First-principles data

- O interstitial in amorphous In-Ga-Zn-O (In:Ga:Zn = 2:3:1), at a site where it rests at charge 0 as a peroxide ion, with O bonded to In at 2.13 Å, In at 2.19 Å, and O bonded to Ga at 2.00 Å, Zn at 2.01 Å: HSE06 (remark: a learned potential made the glass; not checked against measurements, and a related check on crystals missed; a single hole may be bound too weakly; one site in one model) charge-state transition level (0/-) under the CBM 0.07 eV, charge-state transition level (-/2-) under the CBM 1.61 eV, charge-state transition level (0/-) referenced to the VBM 2.60 eV, charge-state transition level (-/2-) referenced to the VBM 1.06 eV
- (001)-oriented monoclinic ZrO2 after surface hydroxylation (7.5 × 10¹⁴ OH/cm² in bridging sites), Cl atom (in Cl3Hf; bonded to Hf; one of 2 alike) of the adsorbed product of the step O-H* + HfCl4 → O-HfCl3* + HCl, coverage 0.93 per nm²: r²SCAN ΔSCF on r²SCAN+rVV10 geometries (remark: its lab check passed, but had no case like this; the product may have lower forms) Cl 2p3/2 BE (vs. E_vac of the adsorbate-free surface, one-point calibration to experiment) 203.22 eV
- H/Si0.5Ge0.5(100)-(2×1) with two H per dimer, one on each atom, Mo atom (in Cl2HMoO; bonded to O, H and 2 Cl, and to Ge of the surface) of reacted MoO2Cl2 (split into Cl2HMoO (with H from the slab, on Ge) and O (on Si)), coverage 0.82 per nm²: HSE06 ΔSCF on r²SCAN+rVV10 geometries (remark: not checked against measurements; one random arrangement of the alloy; other products may be lower; less sure, as electrons probably drifted into a level that the hole pulls down; less sure for a transition metal in a compound) Mo 3d5/2 core-electron binding energy shift (ΔCEBE) from Mo attached to 2 O and 2 Cl in an isolated MoO2Cl2 molecule -4.62 eV
- tetragonal (P42/nmc) ZrO2 doped with 25 at.% Sn (cation basis), stress-free, one quasi-random Zr24Sn8O64 cell: PBEsol (remark: the same calculation in r2SCAN+rVV10 missed its lab check; the tetragonal cell is distorted, and is tetragonal only on average) energy relative to the polar o-phase (Pca2_1) 12.6 meV per formula unit